Simulation summary

Crystal & Symmetry & Case & Theory & Result \\
\hline
PtSe8SnTa2 & P3m1 & - & r2SCAN+D3(BJ) & density of states within about 0.4 eV of the Fermi level 0.311 states/eV per atom \\
C3HfNbV (11-20) surface & P3m1 & 4.7 Å thin film & hybrid DFT (HSE06) & work function 3.88 eV \\
AsBa2 & - & (100) thin film, about 10 Å thick, with lanthanum in place of the outermost barium & DFT (r2SCAN) & density of states within about 0.2 eV of the Fermi level 0.447 states/eV per atom \\
Zn3Zr2 (001) surface & Cmcm & 4.2 Å thin film & r2SCAN+SOC & work function 3.94 eV \\